Calculated properties

Within r²SCAN+D3(BJ), HfTaSnS6 (hafnium tantalum tin sulfide) in Cm (remark: doubtful: it includes the strain energy of another functional's geometry) is found to have a formation enthalpy of -1.21 eV per atom.